compound  symmetry  method  result
Rb₂PtI₆  No. 225  DFT-PBE  heat of formation -0.79 eV atom⁻¹
LaRu₃Zn₂  No. 191  DFT (r2SCAN)  largest atom-resolved magnetic moment 0.98 μB; volume magnetization μ0M 0.00 T; abs(P(EF)) 0.0 %; energy gain of the FM state over the most stable alternative spin configuration -5 meV per magnetic atom
NaLiAlSb  F-43m  hybrid DFT (HSE06)  calculated density 3.37 g/cm³; energy relative to competing phases 359 meV per atom
HgNpO4  Cmmm  DFT (r2SCAN)  net magnetic moment μ 0.00 μB per atom